DFT-r2SCAN gives cubic BaNbO₃ (211) a surface formation energy of 1.49 J/m2.

DFT-r2SCAN gives ReAlSi (P4/nmm) a volume of 13.5 Å3/atom.

DFT-r2SCAN gives RhPtSb₂ (No. 164) a bulk modulus of 148 GPa.

DFT-PBEsol gives Zn₃Ga₆SnGe₂As₃P₉ (No. 8) a hydrogenic donor ionization energy E_D of 15.3 meV, an a_B* of a hydrogen-like donor of 33.0 angstrom and a static dielectric constant for point-charge screening of 14.2.

DFT-r2SCAN predicts that Ta₂WO₈ (No. 28) has a magnetic moment of 0.00 μB/atom.

r2SCANh gives Chevrel-phase MgMo₃Se₄ (No. 2) a calculated energy band gap of 1.95 eV.

DFT-r2SCAN predicts that Co₃Ni₈IrSb₁₂ (No. 162) (remark: the magnetic order is undecided) has a site magnetic moment (max.) of 0.44 μ_B, a magnetisation μ_0M of 0.00 T, an unsigned degree of spin polarisation at E_F of 0.00 % and an energy by which FM order is favored over the best competing order of -3 meV per magnetic atom.

DFT-r2SCAN predicts that Bi2PtO4 (P4/ncc) has a volume of 16.1 Å3/atom.